Task: estimate the HSE06 result for Si-site La (LaSi) in alpha-Si<sub>3</sub>N<sub>4</sub> (P31c) (substitutional on Wyckoff letter c (multiplicity 6), nitrogen coordination number 4, mean neighbour distance 1.74 Å) (remark: not checked against measurements).
Answer: no-phonon line energy for electron trapping by the defect in charge state 0 3.87 eV, lattice reorganization energy λ (e⁻ capture, initial q = 0) 1.00 eV, average vibrational quantum for electron capture by a centre of charge 0 91 meV, lower limit of the Huang-Rhys parameter for electron capture at q = 0 11.0, configuration-coordinate crossing-point barrier for electron capture by the 0 charge state 2.05 eV and emission peak energy for radiative electron capture in charge state 0 2.87 eV

Q: What does r²SCAN with HSE06 band edges give for C at an interstitial site (C<sub>i</sub>) in Al<sub>7</sub>GaN<sub>8</sub> (Cm) (chemically ordered alloy) (remark: a lower state may be missing)?
A: The ZPL (h⁺ capture at q = 0) is 2.97 eV, the d<sub>FC</sub> (hole capture, initial charge state 0) is 1.16 eV and the emission linewidth at 300 K for hole capture by the 0 charge state is 0.78 eV.

Q: What does HSE06 give for Ga-site W (WGa) in corundum-type Ga<sub>2</sub>O<sub>3</sub>?
A: The ZPL (h⁺ capture at q = +2) is 2.80 eV, the d<sub>FC</sub> (hole capture, initial charge state +2) is 1.14 eV, the average phonon energy for hole capture in charge state +2 is 78 meV, the lower bound to the Huang-Rhys S factor for hole capture at a centre in charge state +2 is 14.6, the classical barrier for nonradiative hole capture in charge state +2 is 0.61 eV and the emission peak energy for radiative hole capture in charge state +2 is 1.66 eV.

Task: estimate the DD-RSH-CAM result for a substitutional Cd dopant (CdC) in diamond (C).
Answer: no-phonon line energy for electron trapping by the defect in charge state 0 2.84 eV, lattice reorganization energy λ (e⁻ capture, initial q = 0) 0.09 eV, average vibrational quantum for electron capture by a centre of charge 0 120 meV, lower limit of the Huang-Rhys parameter for electron capture at q = 0 0.8, configuration-coordinate crossing-point barrier for electron capture by the 0 charge state 19.95 eV and emission peak energy for radiative electron capture in charge state 0 2.75 eV